Task: estimate the DFT (r2SCAN) result for an O atom (neighbours Ga at 1.97 Å (which has 3 O), In at 2.20 Å (5 O), In at 2.23 Å (4 O), In at 2.37 Å (6 O); 2.64 Å from the defect) at an O vacancy (charge +1; the missing O was bonded to 1 In, 1 Ga and 2 Zn; nearest metals Ga at 1.8 Å, Zn at 1.9 Å, In at 2.5 Å, Zn at 2.8 Å and Ga at 3.6 Å) in amorphous InGaZnO4 (cooled at 3 K/ps) (remark: not checked against measurements; a learned potential made the glass; it may ionize in a larger cell; this form is never the stable one in HSE06).
Answer: isotropic ¹⁷O hyperfine coupling -91.0 MHz, principal ¹⁷O hyperfine value (smallest in size) -82.0 MHz, principal ¹⁷O hyperfine value (middle in size) -83.0 MHz and principal ¹⁷O hyperfine value (largest in size) -108 MHz